Relaxed structures from a DFT study of SiMe3(NMe2) adsorbed on Si(111), with one F on each top Si atom

They can include metastable forms and reference structures, such as a clean host or a free molecule. Learned potentials proposed many of the starting structures, and made any amorphous part.

A slab (C5F9H24NSi55), relaxed in r2SCAN+rVV10 with the first 27 atoms held:
94
Lattice="11.531 0 0 -5.7655 9.9862 0 0 0 31" pbc="T T F"
H 1.922 1.11 5
H 5.766 1.11 5
H 9.609 1.11 5
H 0 4.438 5
H 3.844 4.438 5
H 7.687 4.438 5
H -1.922 7.767 5
H 1.922 7.767 5
H 5.766 7.767 5
Si 1.922 1.11 6.495
Si 5.766 1.11 6.495
Si 9.609 1.11 6.495
Si 0 4.438 6.495
Si 3.844 4.438 6.495
Si 7.687 4.438 6.495
Si -1.922 7.767 6.495
Si 1.922 7.767 6.495
Si 5.766 7.767 6.495
Si 0 0 7.28
Si 3.844 0 7.28
Si 7.687 0 7.28
Si -1.922 3.329 7.28
Si 1.922 3.329 7.28
Si 5.766 3.329 7.28
Si -3.844 6.657 7.28
Si 0 6.657 7.28
Si 3.844 6.657 7.28
Si 0.001 0 9.629
Si 3.844 0 9.628
Si 7.688 0 9.629
Si -1.921 3.327 9.628
Si 1.923 3.327 9.628
Si 5.766 3.329 9.63
Si -3.844 6.657 9.628
Si 0.001 6.658 9.624
Si 3.846 6.657 9.628
Si 0.002 2.218 10.414
Si 3.846 2.218 10.414
Si 7.689 2.218 10.415
Si -1.919 5.548 10.404
Si 1.922 5.548 10.405
Si 5.767 5.547 10.417
Si -3.842 8.876 10.413
Si 0.002 8.874 10.409
Si 3.845 8.876 10.413
Si 0.002 2.218 12.77
Si 3.846 2.218 12.771
Si 7.689 2.218 12.772
Si -1.917 5.548 12.756
Si 1.92 5.548 12.756
Si 5.767 5.546 12.774
Si -3.842 8.876 12.769
Si 0.002 8.871 12.763
Si 3.845 8.876 12.768
Si 1.924 1.108 13.528
Si 5.767 1.101 13.52
Si 9.612 1.108 13.529
Si 0.003 4.439 13.52
Si 3.839 4.441 13.517
Si 7.697 4.441 13.517
Si -1.92 7.763 13.522
Si 1.925 7.763 13.523
Si 5.768 7.767 13.525
F 1.924 1.107 15.133
F 5.766 1.073 15.125
F 9.614 1.106 15.133
F 0.003 4.446 15.125
F 3.805 4.455 15.12
F 7.733 4.457 15.12
F -1.92 7.756 15.127
F 1.927 7.756 15.127
F 5.769 7.772 15.132
H 4.094 2.475 16.669
H 7.442 2.467 16.653
H 4.566 6.401 17.148
H 6.985 6.403 17.148
C 4.233 2.322 17.739
C 7.316 2.32 17.725
N 5.776 4.815 17.8
H 3.685 5.006 17.778
H 7.867 5.008 17.778
H 4.306 1.245 17.913
H 7.246 1.244 17.907
C 4.575 5.619 17.916
C 6.976 5.621 17.916
H 3.333 2.672 18.249
H 8.222 2.673 18.222
Si 5.778 3.166 18.364
H 4.5 6.123 18.894
H 7.051 6.124 18.894
C 5.787 3.083 20.239
H 5.787 2.047 20.588
H 4.907 3.573 20.663
H 6.672 3.57 20.655

A slab (C5F9H24NSi55), relaxed in r2SCAN+rVV10 with the first 27 atoms held:
94
Lattice="11.531 0 0 -5.7655 9.9862 0 0 0 31" pbc="T T F"
H 1.922 1.11 5
H 5.766 1.11 5
H 9.609 1.11 5
H 0 4.438 5
H 3.844 4.438 5
H 7.687 4.438 5
H -1.922 7.767 5
H 1.922 7.767 5
H 5.766 7.767 5
Si 1.922 1.11 6.495
Si 5.766 1.11 6.495
Si 9.609 1.11 6.495
Si 0 4.438 6.495
Si 3.844 4.438 6.495
Si 7.687 4.438 6.495
Si -1.922 7.767 6.495
Si 1.922 7.767 6.495
Si 5.766 7.767 6.495
Si 0 0 7.28
Si 3.844 0 7.28
Si 7.687 0 7.28
Si -1.922 3.329 7.28
Si 1.922 3.329 7.28
Si 5.766 3.329 7.28
Si -3.844 6.657 7.28
Si 0 6.657 7.28
Si 3.844 6.657 7.28
Si 3.844 0 9.626
Si -1.921 3.329 9.629
Si 1.923 3.327 9.627
Si 5.766 3.327 9.627
Si -3.842 6.656 9.628
Si 0 6.656 9.628
Si 3.844 6.659 9.629
Si 1.924 9.985 9.629
Si 5.764 9.985 9.629
Si 0.002 2.218 10.411
Si 3.845 2.217 10.413
Si 7.688 2.218 10.411
Si -1.92 5.546 10.415
Si 1.924 5.546 10.408
Si 5.767 5.545 10.409
Si -3.841 8.876 10.407
Si 0.001 8.876 10.407
Si 3.845 8.875 10.424
Si 0.003 2.219 12.766
Si 3.845 2.216 12.768
Si 7.687 2.219 12.765
Si -1.92 5.546 12.772
Si 1.924 5.544 12.761
Si 5.767 5.544 12.762
Si -3.84 8.876 12.76
Si 0 8.876 12.76
Si 3.846 8.875 12.785
Si 1.923 1.106 13.524
Si 5.769 1.106 13.525
Si 9.612 1.115 13.524
Si 0.005 4.437 13.526
Si 3.845 4.435 13.52
Si 7.688 4.436 13.526
Si -1.919 7.767 13.523
Si 1.916 7.761 13.519
Si 5.777 7.761 13.518
F 1.922 1.101 15.128
F 5.772 1.101 15.129
F 9.612 1.144 15.128
F 0.015 4.439 15.131
F 3.845 4.433 15.126
F 7.68 4.437 15.131
F 1.879 7.745 15.122
F 5.816 7.745 15.121
F -1.918 7.772 15.128
H 2.179 9.731 16.695
H 5.501 9.722 16.693
H 2.619 5.766 17.104
H 5.044 5.765 17.089
H 5.926 7.144 17.749
H 1.745 7.149 17.767
N 3.836 7.338 17.776
C 2.302 9.84 17.773
C 5.38 9.833 17.771
C 2.635 6.533 17.887
C 5.035 6.53 17.874
H -0.45 0.916 17.988
H 8.138 0.922 17.992
H -5.245 9.459 18.252
H 1.395 9.47 18.255
Si 3.84 8.972 18.383
H 5.11 6.004 18.84
H 2.568 6.01 18.855
C 3.84 9.001 20.26
H 9.605 0.039 20.641
H 2.958 8.499 20.665
H 4.723 8.499 20.664

A slab (C5F9H24NSi55), relaxed in r2SCAN+rVV10 with the first 27 atoms held:
94
Lattice="11.531 0 0 -5.7655 9.9862 0 0 0 31" pbc="T T F"
H 1.922 1.11 5
H 5.766 1.11 5
H 9.609 1.11 5
H 0 4.438 5
H 3.844 4.438 5
H 7.687 4.438 5
H -1.922 7.767 5
H 1.922 7.767 5
H 5.766 7.767 5
Si 1.922 1.11 6.495
Si 5.766 1.11 6.495
Si 9.609 1.11 6.495
Si 0 4.438 6.495
Si 3.844 4.438 6.495
Si 7.687 4.438 6.495
Si -1.922 7.767 6.495
Si 1.922 7.767 6.495
Si 5.766 7.767 6.495
Si 0 0 7.28
Si 3.844 0 7.28
Si 7.687 0 7.28
Si -1.922 3.329 7.28
Si 1.922 3.329 7.28
Si 5.766 3.329 7.28
Si -3.844 6.657 7.28
Si 0 6.657 7.28
Si 3.844 6.657 7.28
Si 0.001 0 9.627
Si 7.686 0.003 9.629
Si 1.922 3.33 9.626
Si 5.771 3.329 9.632
Si 9.606 3.326 9.63
Si 0.002 6.657 9.626
Si 3.844 6.655 9.627
Si 7.686 6.657 9.629
Si -1.921 9.985 9.626
Si 0.002 2.219 10.408
Si 3.846 2.219 10.402
Si 7.689 2.217 10.434
Si -1.92 5.547 10.404
Si 1.923 5.547 10.413
Si 5.766 5.548 10.419
Si -3.841 8.876 10.41
Si 0.002 8.875 10.41
Si 3.844 8.875 10.401
Si 0.005 2.219 12.761
Si 3.844 2.218 12.753
Si 7.692 2.216 12.802
Si -1.918 5.549 12.755
Si 1.92 5.547 12.77
Si 5.763 5.551 12.778
Si -3.84 8.877 12.764
Si 0.001 8.873 12.764
Si 3.844 8.873 12.75
Si 1.928 1.11 13.52
Si 5.756 1.103 13.523
Si 9.627 1.096 13.523
Si -0.002 4.436 13.522
Si 3.84 4.431 13.52
Si 7.694 4.448 13.519
Si -1.92 7.764 13.521
Si 1.926 7.768 13.521
Si 5.766 7.777 13.521
F 1.936 1.117 15.125
F 5.704 1.084 15.128
F 9.685 1.054 15.127
F -0.015 4.434 15.128
F 3.824 4.402 15.126
F 7.715 4.494 15.125
F -1.92 7.753 15.126
F 1.933 7.777 15.126
F 5.76 7.817 15.123
H 7.867 2.341 16.38
H 5.734 5.436 16.509
H -2.36 4.403 17.248
H 4.622 2.684 17.263
H 6.772 1.563 17.533
C 7.685 2.149 17.45
C 5.864 5.703 17.558
H 6.719 6.38 17.623
H 8.522 1.534 17.804
H 4.977 6.263 17.868
N 7.592 3.367 18.213
C 4.693 2.982 18.311
C 8.837 4.104 18.253
H 3.749 3.464 18.575
Si 6.101 4.17 18.607
H -1.896 3.497 18.697
H 4.782 2.077 18.916
H -2.799 5.009 18.853
C 6.151 4.691 20.403
H 6.989 5.36 20.61
H 5.237 5.225 20.674
H 6.247 3.825 21.061
